First-principles data

crystal	space group	system	method	result
NiRu<sub>3</sub>	Pmmm, no. 47	P = 2.5 GPa	DFT (PBEsol)	longest Ru–neighbour distance in the first coordination sphere 2.664 Å; ΔV/V -0.775 %
Ru<sub>6</sub>Ta<sub>5</sub>Ti	P2/m, no. 10	(010)-plane biaxial strain: -3%	r2SCAN meta-GGA	longest Ru–neighbour distance in the first coordination sphere 3.082 Å; lattice strain perpendicular to the (010) planes 3.074 %
SnNiRuSi	Pmn2<sub>1</sub>, no. 31	(100)-plane biaxial strain: +2.4%	DFT (PBE)	longest Ru–neighbour distance in the first coordination sphere 2.419 Å; lattice strain perpendicular to the (100) planes -3.031 %
Ru<sub>2</sub>WZr<sub>3</sub>Si<sub>3</sub>	Amm2, no. 38	(001)-plane biaxial strain: +3%	DFT (PBE)	longest Ru–neighbour distance in the first coordination sphere 3.083 Å; lattice strain perpendicular to the (001) planes -2.147 %
Ru<sub>2</sub>CaSrO<sub>6</sub>	Imm2, no. 44	uniaxially strained by +1.5% along [100]	r2SCAN meta-GGA	longest Ru–neighbour distance in the first coordination sphere 2.001 Å; mean transverse normal strain -0.424 %
Ru2IrAg	Pmm2	-	DFT (PBEsol)	longest Ru–neighbour distance in the first coordination sphere 2.947 Å